DFT results

When the (001) face of sanmartinite (WZnO4) (4.9 Å thick film) is calculated with GLLB-SC, the calculated band gap Eg is 6.2 eV.
When a Sc-for-Hf substitution (Sc_Hf) in monoclinic hafnium titanium silicide HfTiSi2 (P21/m) (with 12.5% scandium and -0.8% equibiaxial strain parallel to (001) in the ordered crystal's frame) is calculated with DFT-PBEsol, the mean density of states in a window of roughly ±0.4 eV centred on EF is 0.371 states/eV per atom.